First-principles data

formula & system & functional & remark & E$_{ads}$ before reaction (negative = bound) [eV] & overall reaction energy at the most favourable site found (isolated reactants → isolated products) [eV] \\
\hline
SiO$_{2}$ (amorphous, OH coverage 4.1 nm⁻²) & reaction O-H* + Zr(NMe2)4 → O-Zr(NMe2)3* + HNMe2 (first ligand exchange), 1.45 nm² cell & r2SCAN+rVV10 & not checked against measurements; one patch of a glass that a learned potential made & -1.13 & -1.89 \\